Calculations on the recoil ejection of NH3 from the surface of GaN(0001) with NH₂ on three in four of the top Ga atoms and NH₃ on the rest (kick along the outward normal to the group NH3 as a whole, which has 1 N-Ga bond to the surface and whose N lies 0.55 Å below the highest atom, 1.05 nm² cell at 0 K, one trajectory after a recoil of 2.521 eV) with r2SCAN molecular dynamics (remark: may be off, as the trajectory didn't conserve energy well) yield a kinetic energy of the NH3 along the normal (at 10.3 fs) of 1.81 eV, a kinetic energy of the NH3 along the normal (at 23.8 fs) of 1.01 eV, a kinetic energy of the NH3 along the normal (at 40.3 fs) of 0.63 eV, a kinetic energy of the NH3 along the normal (at 59.8 fs) of 0.47 eV, a kinetic energy of the NH3 along the normal (at 82.3 fs) of 0.37 eV and a kinetic energy of the NH3 along the normal (at 107.8 fs) of 0.31 eV.